| Compound | System | Functional | Remark | Free-surface segregation energy from an interstitial site in bulk Ru (negative if bound) (solute left where the cleavage finds it) [eV] |
|---|---|---|---|---|
| B in hcp Ru at the symmetric tilt grain boundary with boundary plane (11-24) and rotation axis [1-100] | solute concentration at the boundary of 1 atom/0.65 nm² | r2SCAN | not checked against measurements; the host has moments that may be an artifact | -1.95 |